[r2SCAN meta-GGA] ScZrFe4 (#216): ε1 at 633 nm = -3.5, imaginary dielectric function ε2(633 nm) = 30
[r2SCAN meta-GGA] ZrWSi (Pnma): ε1 at 633 nm = 5.5, imaginary dielectric function ε2(633 nm) = 22
[r2SCAN meta-GGA] YCu8Zn3 (#156): ε1 at 633 nm = -13, imaginary dielectric function ε2(633 nm) = 15
[r2SCAN meta-GGA] La2Pd4GeP3 (#99): ε1 at 633 nm = 2.3, imaginary dielectric function ε2(633 nm) = 12
[r2SCAN meta-GGA] ordered Hf0.2Zr0.8Co (#123): ε1 at 633 nm = 8.7, imaginary dielectric function ε2(633 nm) = 16
[r2SCAN meta-GGA] Sc2HfPd5 (Pbam): ε1 at 633 nm = -0.20, imaginary dielectric function ε2(633 nm) = 15
[r2SCAN meta-GGA] Pd4In3Ga4 (#71): ε1 at 633 nm = -10, imaginary dielectric function ε2(633 nm) = 16
[r2SCAN meta-GGA] Mn2Ru (#63): ε1 at 633 nm = 3.3, imaginary dielectric function ε2(633 nm) = 30
[r2SCAN meta-GGA] In5SnBi (#123): ε1 at 633 nm = -32, imaginary dielectric function ε2(633 nm) = 20
[r2SCAN meta-GGA] PdPt3In4 (#146): ε1 at 633 nm = -6.0, imaginary dielectric function ε2(633 nm) = 25
[r2SCAN meta-GGA] TiCu4Al (#65): ε1 at 633 nm = 4.6, imaginary dielectric function ε2(633 nm) = 22
[r2SCAN meta-GGA] LaScGe2 (#62): ε1 at 633 nm = 8.2, imaginary dielectric function ε2(633 nm) = 13
[r2SCAN+rVV10] TmTe2 (#129): ε1 at 633 nm = 5.2, imaginary dielectric function ε2(633 nm) = 4.1
[r2SCAN meta-GGA] Mg3Ag4Ga (#166): ε1 at 633 nm = -7.4, imaginary dielectric function ε2(633 nm) = 22
[r2SCAN meta-GGA] Pt6In2B (Fm-3m): ε1 at 633 nm = -9.3, imaginary dielectric function ε2(633 nm) = 29
[r2SCAN meta-GGA] TaNi4Zn3 (#123): ε1 at 633 nm = -7.2, imaginary dielectric function ε2(633 nm) = 17